Calculated properties

1. Hf3VSi8 (space group C222): DFT (r2SCAN) formation energy from the elements -0.43 eV atom⁻¹